DFT results

When the short-circuited Pt/BaTiO3/Pt heterostructure (tetragonal P4mm film, all layers (001)-oriented) (25 cation planes thick, ending in TiO2, fcc Pt strained to fit the film, abrupt single-domain model, planes counted from the interface that the polarization points away from) is calculated with r2SCAN+rVV10 (remark: not checked against measurements), the layer-averaged cation Bader charge (cation layer 13) is 2.29 e, the layer-averaged cation Bader charge (cation layer 14) is 1.56 e, the layer-averaged cation Bader charge (cation layer 15) is 2.29 e, the layer-averaged cation Bader charge (cation layer 16) is 1.56 e, the layer-averaged cation Bader charge (cation layer 17) is 2.29 e and the layer-averaged cation Bader charge (cation layer 18) is 1.56 e. When a shorted SrRuO3(001)/PbTiO3(001)/SrRuO3(001) MFM stack (tetragonal P4mm ferroelectric, RuO2 electrode termination) (17 cation planes thick, ending in PbO, cubic perovskite SrRuO3 strained to fit the film, abrupt single-domain model, with Ba in place of all the outermost cations at its top interface, polarized toward the top interface, planes counted from the interface that the polarization points away from) is calculated with r2SCAN+rVV10 (remark: not checked against measurements), the layer-averaged cation Bader charge (cation layer 13) is 1.44 e, the layer-averaged cation Bader charge (cation layer 14) is 2.32 e, the layer-averaged cation Bader charge (cation layer 15) is 1.43 e, the layer-averaged cation Bader charge (cation layer 16) is 2.28 e and the layer-averaged cation Bader charge (cation layer 17) is 1.55 e. We ran r2SCAN+rVV10 on a shorted capacitor of tetragonal (P4mm) PbTiO3 (001) between Pd(001) electrodes (16 cation planes thick, ending in TiO2 below and PbO above, fcc Pd strained to fit the film, abrupt single-domain model, polarized away from the top interface, planes counted from the interface that the polarization points away from) (remark: not checked against measurements) and found that its layer-averaged cation Bader charge (cation layer 13) is 1.44 e, its layer-averaged cation Bader charge (cation layer 14) is 2.32 e, its layer-averaged cation Bader charge (cation layer 15) is 1.44 e and its layer-averaged cation Bader charge (cation layer 16) is 2.13 e. When the short-circuited V/BaTiO3/V heterostructure (tetragonal P4mm film, all layers (001)-oriented) (17 cation planes thick, ending in TiO2, bcc V strained to fit the film, abrupt single-domain model, planes counted from the interface that the polarization points away from) is calculated with r2SCAN+rVV10 (remark: not checked against measurements; the electrode is strained by up to 5.9%), the layer-averaged cation Bader charge (cation layer 13) is 2.29 e, the layer-averaged cation Bader charge (cation layer 14) is 1.56 e, the layer-averaged cation Bader charge (cation layer 15) is 2.27 e, the layer-averaged cation Bader charge (cation layer 16) is 1.57 e and the layer-averaged cation Bader charge (cation layer 17) is 1.83 e. When a shorted capacitor of tetragonal (P4mm) PbTiO3 (001) between Ni-ended NiAl(001) electrodes (17 cation planes thick, ending in PbO, CsCl-type NiAl strained to fit the film, abrupt single-domain model, planes counted from the interface that the polarization points away from) is calculated with r2SCAN+rVV10 (remark: not checked against measurements), the layer-averaged cation Bader charge (cation layer 13) is 1.43 e, the layer-averaged cation Bader charge (cation layer 14) is 2.29 e, the layer-averaged cation Bader charge (cation layer 15) is 1.43 e, the layer-averaged cation Bader charge (cation layer 16) is 2.29 e and the layer-averaged cation Bader charge (cation layer 17) is 1.02 e. When a shorted capacitor of tetragonal (P4mm) PbTiO3 (001) between Pt(001) electrodes (17 cation planes thick, ending in PbO, fcc Pt strained to fit the film, abrupt single-domain model, planes counted from the interface that the polarization points away from) is calculated with r2SCAN+rVV10 (remark: not checked against measurements), the layer-averaged cation Bader charge (cation layer 13) is 1.43 e, the layer-averaged cation Bader charge (cation layer 14) is 2.29 e, the layer-averaged cation Bader charge (cation layer 15) is 1.43 e, the layer-averaged cation Bader charge (cation layer 16) is 2.29 e and the layer-averaged cation Bader charge (cation layer 17) is 1.16 e. When FE PbTiO3 (tetragonal, P4mm, (001) orientation) contacted on both sides by VN(001) electrodes shorted together (17 cation planes thick, ending in TiO2, rock-salt VN strained to fit the film, abrupt single-domain model, planes counted from the interface that the polarization points away from) is calculated with r2SCAN+rVV10 (remark: not checked against measurements; the electrode is strained by up to 5.3%), the layer-averaged cation Bader charge (cation layer 13) is 2.29 e, the layer-averaged cation Bader charge (cation layer 14) is 1.43 e, the layer-averaged cation Bader charge (cation layer 15) is 2.28 e, the layer-averaged cation Bader charge (cation layer 16) is 1.44 e and the layer-averaged cation Bader charge (cation layer 17) is 2.00 e. When a metal–ferroelectric–metal stack (P4mm BaTiO3 (001) film, IrAl (001) electrodes with Ir termination, short-circuited) (16 cation planes thick, ending in TiO2 below and BaO above, CsCl-type IrAl strained to fit the film, abrupt single-domain model, polarized away from the top interface, planes counted from the interface that the polarization points away from) is calculated with r2SCAN+rVV10 (remark: not checked against measurements; the electrode is strained by up to 6.2%), the layer-averaged cation Bader charge (cation layer 13) is 1.56 e, the layer-averaged cation Bader charge (cation layer 14) is 2.28 e, the layer-averaged cation Bader charge (cation layer 15) is 1.57 e and the layer-averaged cation Bader charge (cation layer 16) is 2.06 e. We ran r2SCAN+rVV10 on the short-circuited Ir/BaTiO3/Ir heterostructure (tetragonal P4mm film, all layers (001)-oriented) (16 cation planes thick, ending in TiO2 below and BaO above, fcc Ir strained to fit the film, abrupt single-domain model, polarized toward the top interface, planes counted from the interface that the polarization points away from) (remark: not checked against measurements) and found that its layer-averaged cation Bader charge (cation layer 13) is 2.28 e, its layer-averaged cation Bader charge (cation layer 14) is 1.57 e, its layer-averaged cation Bader charge (cation layer 15) is 2.27 e and its layer-averaged cation Bader charge (cation layer 16) is 1.54 e. We ran r2SCAN+rVV10 on a short-circuited TiN(111)/AlN(0001)/TiN(111) capacitor with a wurtzite film and Ti-terminated electrodes (thickness: 16 cation planes, electrodes: TiN (B1) strained to the film, model: abrupt single-domain, plane numbering: along P) (remark: not checked against measurements) and found that its layer-averaged cation Bader charge (cation layer 13) is 2.40 e, its layer-averaged cation Bader charge (cation layer 14) is 2.40 e, its layer-averaged cation Bader charge (cation layer 15) is 2.40 e and its layer-averaged cation Bader charge (cation layer 16) is 1.46 e. When a metal–ferroelectric–metal stack (P4mm KNbO3 (001) film, CoAl (001) electrodes with Co termination, short-circuited) (film: 17 cation layers, termination: KO, electrodes: CoAl (CsCl prototype) strained to the film, model: abrupt single-domain, layer order: interface to interface in the direction of P) is calculated with r2SCAN+rVV10 (remark: not checked against measurements), the layer-averaged cation Bader charge (cation layer 13) is 0.83 e, the layer-averaged cation Bader charge (cation layer 14) is 2.86 e, the layer-averaged cation Bader charge (cation layer 15) is 0.83 e, the layer-averaged cation Bader charge (cation layer 16) is 2.81 e and the layer-averaged cation Bader charge (cation layer 17) is 0.77 e. We ran r2SCAN+rVV10 on the short-circuited Al/PbZr0.5Ti0.5O3/Al heterostructure (tetragonal P4mm film, all layers (001)-oriented) (17 cation planes thick, ending in PbO, ordered alloy, fcc Al strained to fit the film, abrupt single-domain model, planes counted from the interface that the polarization points away from) (remark: not checked against measurements; an electrode reconstructed) and found that its layer-averaged cation Bader charge (cation layer 13) is 1.40 e, its layer-averaged cation Bader charge (cation layer 14) is 2.46 e, its layer-averaged cation Bader charge (cation layer 15) is 1.40 e, its layer-averaged cation Bader charge (cation layer 16) is 2.46 e and its layer-averaged cation Bader charge (cation layer 17) is 0.59 e.